Simulation summary

Within r2SCAN+rVV10 with independent particles and HSE06's gap, at long wavelengths, SeBr2Cl2 (space group #121) is found to have a static birefringence Δn (IPA) of 0.167 and a static refractive index in the independent-particle approximation of 2.35.
Within r2SCAN with independent particles and HSE06's gap, at long wavelengths, SnClF (space group #62) is found to have a static birefringence Δn (IPA) of 0.095 and a static refractive index in the independent-particle approximation of 1.94.
BaSrTi2O6 (space group #225) was studied in r2SCAN with independent particles and HSE06's gap, at long wavelengths, where its static birefringence Δn (IPA) equals 0.000 and its static refractive index in the independent-particle approximation equals 2.27. In experiments on Ba0.5Sr0.5TiO3 (alloy, Pm-3m), the refractive index is 2.45 (film, at 470 nm, 298 K).
Within r2SCAN+rVV10 with independent particles and r2SCAN+rVV10's gap, at long wavelengths, HfGeTe4 (space group #31) is found to have a static birefringence Δn (IPA) of 0.586 and a static refractive index in the independent-particle approximation of 3.62.
Within r2SCAN with independent particles and HSE06's gap, at long wavelengths, CaSn(AsO4)2 (space group #12) is found to have a static birefringence Δn (IPA) of 0.058 and a static refractive index in the independent-particle approximation of 1.75.
SrCaAl4Se8 (space group P422) was studied in r2SCAN with independent particles and G0W0's gap, at long wavelengths, where its static birefringence Δn (IPA) equals 0.090 and its static refractive index in the independent-particle approximation equals 2.19.
SbPTe3 (space group R3m) was studied in r2SCAN+rVV10 with independent particles and HSE06's gap, at long wavelengths, where its static birefringence Δn (IPA) equals 1.075 and its static refractive index in the independent-particle approximation equals 7.23.
R-Nb2O5 (space group C2/m) was studied in r2SCAN with independent particles and HSE06's gap, at long wavelengths, where its static birefringence Δn (IPA) equals 0.184 and its static refractive index in the independent-particle approximation equals 2.12. Experimentally, Nb2O5 (B, C2/c) has a refractive index of 2.64 (at 632.8 nm).
Cd2SbBF4 (space group #19) was studied in r2SCAN+rVV10 with independent particles and HSE06's gap, at long wavelengths, where its static birefringence Δn (IPA) equals 0.208 and its static refractive index in the independent-particle approximation equals 2.11.
Within r2SCAN with independent particles and HSE06's gap, at long wavelengths, β-TeO2 is found to have a static birefringence Δn (IPA) of 0.196 and a static refractive index in the independent-particle approximation of 2.15. In experiments on TeO2 (Pbca), the size of the birefringence is 0.35 (tellurite, single crystal, at 671 nm) and the refractive index is 2.18 (tellurite, orthorhombic, at 671 nm).
Within r2SCAN+rVV10 with independent particles and HSE06's gap, at long wavelengths, Rb2Pt3S4 (space group #69) is found to have a static birefringence Δn (IPA) of 0.133 and a static refractive index in the independent-particle approximation of 2.50.
Within r2SCAN+rVV10 with independent particles and HSE06's gap, at long wavelengths, GaAsO4 (space group #14) is found to have a static birefringence Δn (IPA) of 0.072 and a static refractive index in the independent-particle approximation of 1.96.
Li2B2S5 (space group #63) was studied in r2SCAN with independent particles and HSE06's gap, at long wavelengths, where its static birefringence Δn (IPA) equals 0.428 and its static refractive index in the independent-particle approximation equals 2.05.
BaSi2Se5 (space group Fd-3m) was studied in r2SCAN+rVV10 with independent particles and HSE06's gap, at long wavelengths, where its static birefringence Δn (IPA) equals 0.000.
Rb2HgCl4 (space group #123) was studied in r2SCAN+rVV10 with independent particles and HSE06's gap, at long wavelengths, where its static birefringence Δn (IPA) equals 0.153 and its static refractive index in the independent-particle approximation equals 1.69.
Within r2SCAN with independent particles and r2SCAN's gap, at long wavelengths, KSnGeH (space group #156) is found to have a static birefringence Δn (IPA) of 0.978 and a static refractive index in the independent-particle approximation of 3.22.